Computed values

Within DFT-LDA, a 2D form of monoclinic Sn<sub>2</sub>HfSe<sub>6</sub> (C2/m) (2-layer) is found to have a conduction band minimum below the vacuum level of 5.86 eV.